Simulation summary

At the DFT-HSE06 level, HgFeBr4 in P-42c shows a theoretical band gap of 2.26 eV. According to r2SCAN shifted to the HSE06 gap, Sr2RhSnO6 in P2_1/c has a refractive index at long wavelengths of 2.71, an electronic permittivity of 7.36, a refractive index at 589 nm of 1.92, a birefringence at long wavelengths of 0.279, a birefringence at 589 nm of 2.804 and an onset of direct absorption at 1 per μm of 1.70 eV. At the r2SCAN+U level, Ba(VO)2(AsO4)2 in Cc shows a theoretical least direct gap of 2.23 eV. According to r2SCAN+rVV10, Tl2TcI4Cl2 in C2/m has an electron effective mass of 1.20 m_e. At the DFT-r2SCAN level, Zr2PtAu in P21/m shows a theoretical band gap of 0.00 eV. At the DFT-r2SCAN level, HfCo7 in P4/mmm shows a formation energy of 0.00 eV/atom. According to r2SCAN+rVV10 shifted to the HSE06 gap, RbBa2Cl5 in Immm has an onset of direct absorption at 1 per μm of 6.04 eV, a theoretical onset above band gap of 0.28 eV, an onset of direct absorption at 10 per μm of 7.03 eV, a direct absorption at 589 nm of 0.00 per μm and an efficiency of an ideal solar cell 0.5 μm thick by direct absorption of 0.0 %. At the DFT-r2SCAN level, Sr2Ag3Sn5 in Ibam shows a states at the Fermi level per eV per atom of its element (Sr 4d) of 0.20, a states at the Fermi level per eV per atom of its element (Ag 4d) of 0.040, a states at the Fermi level per eV per atom of its element (Sn 5s) of 0.038 and a states at the Fermi level per eV per atom of its element (Sn 5p) of 0.27.